- one Pd atom on a free-standing 1H-MoS2 sheet with a MoS3 vacancy complex cut from the top side, three S neighbours of the missing Mo being absent, where it lands from above: r2SCAN+rVV10 QB(Pd) 0.02 e, Hirshfeld spin population of Pd, N↑ − N↓ 0.08 Bohr magnetons, net spin magnetization 2 Bohr magnetons, shortest Pd-S distance 2.30 Å, shortest Pd-Mo distance 2.92 Å
- Pd adatom on a free-standing 1H-NbS2 monolayer containing a single top-layer S vacancy, where it lands from below: rev-vdW-DF2 QB(Pd) 0.08 e, Hirshfeld spin population of Pd, N↑ − N↓ 0.00 Bohr magnetons, net spin magnetization 0 Bohr magnetons, shortest Pd-S distance 2.29 Å, shortest Pd-Nb distance 2.80 Å